| Crystal | System | Method | Remark | log10 of the rate constant from the adsorbed state in s⁻¹ at 250 °C |
|---|---|---|---|---|
| W(110)-(2×1)-O (0.5 ML, threefold hollow sites) | reaction [C6H6N]* + Ru(EtCp)2 → EtCp* + [C6H6N]Ru(EtCp) (Ru(EtCp)2 = bis(ethylcyclopentadienyl)ruthenium) at a full inhibitor layer of aniline (bound by aniline → C6H6N* + ½ H2; 3.5 per nm²), less one molecule per cell,, 1.70 nm² surface unit cell, gas-phase pressure of 10 Pa | transition-state theory on optB88-vdW//r²SCAN+rVV10 | not checked against measurements; a lower path may exist; an inhibitor lifts off the surface, over an unknown barrier; from a constrained structure, not a true saddle; with estimated vibrations | -20.5 |